Simulation summary

## Q³ α-cristobalite SiO2(101) surface (4.9 SiOH nm⁻²), band of the bend of CH bonded to two C and Ir (mixed with the skeletal bend at CH bonded to two C and Ir; the 2nd highest in wavenumber of 5 such; one mode per cell) at the reacting site after the step O-H* + Ir(MeCp)(chd) → O-Ir(chd)* + MeCpH (chd = 1,3-cyclohexadiene), simulation cell of 1.6 nm²
DFT-PBEsol results
remark: not checked against measurements; the product may have lower forms
infrared intensity (per cell, field normal to the surface): 2.5 km/mol